We ran LDA on vacancy-ordered double perovskite Cs2TeCl6 in Fm-3m (-0.5% uniaxial strain along [110]) (remark: doubtful) and found that its directionally averaged hole effective mass (harmonic mean) is 1.582 m_e. When Ir3CoHf4Sb4 in #215 (under uniaxial strain of +3% in the [111] direction, other dimensions fixed) is calculated with r²SCAN, the directionally averaged hole effective mass (harmonic mean) is 0.304 m_e, the strain-induced change in total energy is 14.49 meV atom⁻¹ and the applied uniaxial stress (σ > 0 for tension) is 7.473 GPa. We ran PBEsol on AlGa2YP4 in #6 and found that its directionally averaged hole effective mass (harmonic mean) is 0.957 m_e. When double perovskite tricalcium tungstate (under biaxial strain of +1.6% in the (001) plane, other dimensions fixed) is calculated with PBE (remark: doubtful), the directionally averaged hole effective mass (harmonic mean) is 4.085 m_e and the strain-induced change in total energy is 5.536 meV atom⁻¹. When Janus SnSSe in P3m1 is calculated with PBE+D3(BJ), the directionally averaged hole effective mass (harmonic mean) is 0.697 m_e. We ran r²SCAN on NbCu3Se2S2 in #35 and found that its directionally averaged hole effective mass (harmonic mean) is 0.682 m_e. When BaSnZr2O6 in Amm2 is calculated with RPBE (remark: doubtful), the directionally averaged hole effective mass (harmonic mean) is 3.588 m_e. When TiSi3O8 in #156 is calculated with PBEsol, the directionally averaged hole effective mass (harmonic mean) is 1.495 m_e. We ran PBE+D3(BJ) on ordered WSe1.25Te0.75 in #8 (remark: doubtful) and found that its directionally averaged hole effective mass (harmonic mean) is 1.107 m_e. We ran LDA on 8H-ZnS in P63mc and found that its directionally averaged hole effective mass (harmonic mean) is 0.397 m_e. Experiment gives ZnS (phase not stated) a hole mass of 0.57 m_e (average weighted mass). When hafnium dioxide (HfO2) in #29 ((001) in-plane biaxial strain of +1%) is calculated with PBE, the directionally averaged hole effective mass (harmonic mean) is 1.905 m_e and the mean biaxial stress (tension positive) is 4.058 GPa. We ran PBEsol on ZnCd2S3 in #5 and found that its directionally averaged hole effective mass (harmonic mean) is 0.312 m_e. When ordered PbZr0.5Ti0.5O3 in #123 is calculated with LAK, the directionally averaged hole effective mass (harmonic mean) is 0.488 m_e. We ran r²SCAN on In2BN3 in #156 and found that its directionally averaged hole effective mass (harmonic mean) is 0.264 m_e. When SnSc2O5 in #62 is calculated with PBE, the directionally averaged hole effective mass (harmonic mean) is 3.947 m_e. When Sc4InN5 in R-3m (+0.75% uniaxial strain along [11-20]) is calculated with PBEsol, the directionally averaged hole effective mass (harmonic mean) is 0.382 m_e, the strain-induced change in total energy is 0.684 meV atom⁻¹ and the applied uniaxial stress (σ > 0 for tension) is 2.717 GPa. When aluminium tantalate (AlTaO4) in #36 ((001) in-plane biaxial strain of +2.25%) is calculated with PBEsol (remark: doubtful), the directionally averaged hole effective mass (harmonic mean) is 1.118 m_e. We ran GFN1-xTB (tight binding) on Y3Si6N11 in #100 (at 4.5 GPa) (remark: doubtful) and found that its directionally averaged hole effective mass (harmonic mean) is 3.450 m_e. When LiNbO2 in P63/mmc (-3.6% uniaxial strain along [0001]) is calculated with PBE, the directionally averaged hole effective mass (harmonic mean) is 0.608 m_e, the strain-induced change in total energy is 10.35 meV atom⁻¹ and the applied uniaxial stress (σ > 0 for tension) is -9.118 GPa. When ScInCd2Al2O8 in Pm (at 3 GPa) is calculated with r²SCAN (remark: doubtful), the directionally averaged hole effective mass (harmonic mean) is 4.133 m_e. We ran r²SCAN on Hf3GeO8 in Cmmm (remark: doubtful) and found that its directionally averaged hole effective mass (harmonic mean) is 0.864 m_e. We ran PBE on LiAg3Cl4 in C2/m (remark: doubtful) and found that its directionally averaged hole effective mass (harmonic mean) is 0.993 m_e. When BiNa2PO6 in #148 is calculated with PBEsol (remark: doubtful), the directionally averaged hole effective mass (harmonic mean) is 4.326 m_e. We ran PBEsol on a two-dimensional structure of ordered Ge0.5Sn0.5SSe (+1.2% uniaxial strain along the shortest lattice vector) and found that its directionally averaged hole effective mass (harmonic mean) is 0.437 m_e, its strain-induced change in total energy is 1.035 meV atom⁻¹ and its uniaxial stress (tension positive) is 0.794 N/m.